| formula | space group | system | theory | result |
|---|---|---|---|---|
| MnVTe2 | R-3m | transition: Néel | PBE+U linear response, mean field | Néel temperature in the mean-field approximation (linear response) 185 K |
| chalcopyrite AgFeSe₂ | - | transition: Néel | r²SCAN linear response | Néel temperature in the mean-field approximation (linear response) 1165 K; θ_CW (linear response) -1162 K; magnon band width W_mag (linear-response method) 148 meV; spin-wave velocity v_sw from linear-response theory 61.9 km s⁻¹ |